Computed values

DFT (LDA) gives Ge incorporated on the Al sublattice (next to 2 As and 2 P) in Al₃PAs₂ [I-4m2] (1 in 15) (remark: doubtful: it includes the strain energy of another functional's geometry) a substitution energy E_sub of 1.91 eV.

DFT (PBEsol) predicts that a (111) film of YSn₃ (about 11 Å thick, with Pd for the outermost Sn) (remark: doubtful) has a DOS within ~0.2 eV of EF of 0.331 states/eV per atom.

HSE12s+SOC predicts that Sc₅GeTe₄ [I4/m] has a calculated band-gap energy of 0.00 eV.

DFT (PBEsol) gives Mn6FeCo5 [Immm] a bulk modulus B of 229 GPa.